DFT results

Q: What does DFT-r2SCAN give for BaMgAg2 in Pmmn, orthorhombic?
A: The Ba 5d partial density of states at the Fermi level per eV per Ba atom is 0.85 and the Ag 4d partial density of states at the Fermi level per eV per Ag atom is 0.034.

Q: What does DFT-r2SCAN give for costibite (cobalt sulfoantimonide)?
A: The C11 is 206 GPa, the C12 is 82.3 GPa, the C13 is 47.8 GPa, the C22 is 218 GPa, the C23 is 56.8 GPa and the C33 is 273 GPa.

Q: What does DFT-HSE06 give for KNaAl2O(AsO4)2 in Pnma?
A: The computed energy gap is 5.77 eV.

Q: What does DFT-r2SCAN give for Ca2Mg3Ir in P63/mmc?
A: The average interband ε₂ between 800 and 2500 nm is 46.